DFT results

We ran r2SCAN on ZnRh$_4$Sr$_2$As$_3$ (#115) and found that its colour CIELAB (L*) is 78, its colour CIELAB (a*) is -3, its colour CIELAB (b*) is 4 and its colour CIELAB (C*) is 5.

When U$_3$MnK$_2$O$_{11}$ (#167) is calculated with HSE06, the sizes of the largest moments within atomic spheres (Mn) is 4.30 μB.